Calculated properties

LDA gives the (11$\bar{2}$0) face of CuNiSiSr (R3m) (4.0 Å thick layer) a work function of 3.02 eV.
HSE06 predicts that the (100) face of InIr$_2$U$_2$ (P4/mbm) (11.4 Å thick layer) (remark: doubtful: it includes the strain energy of another functional's geometry) has a surface energy of 1.60 J/m2.
GFN1-xTB (tight binding) gives Nb2Pt2S6TeSe (Cm) (remark: doubtful: it relaxed to a cell whose proportions differ from the given one's by over 8%) a calculated band gap of 0.00 eV.
r2SCAN predicts that Ge substituting for Fe in L10 NiFe (P4/mmm) (1 in 16) has a density of states within about 0.4 eV of the Fermi level of 0.596 states/eV per atom, a spin polarisation near the Fermi level of -50.05 %, a net spin moment of the cell of 53.19 μB and a largest spin moment on one atom of 2.966 μB.
r2SCAN gives a $\mathrm{Si_{Ga}}$ center in GaKSb$_4$ (Pnma) (substitution level 1/8) (remark: doubtful) a substitution energy of 0.96 eV.
HSE06 predicts that a (100)-oriented slab of CaRuSn (thickness t ≈ 9 Å (ordered-cell indices)) has a calculated band gap of 0.00 eV.
HSE06 gives a $\mathrm{W_{Cu}}$ center in 3R-copper aluminum dioxide (substitution level 1/16) (remark: doubtful) a calculated widest gap near the Fermi level of 1.417 eV.
HSE06 gives a $\mathrm{V_{Te}}^{×}$ center in CrCsTe$_2$ (R$\bar{3}$m) (supercell size: 28 atoms, reference: pure elements) (remark: doubtful: it includes the strain energy of another functional's geometry) a formation energy of 1.83 eV.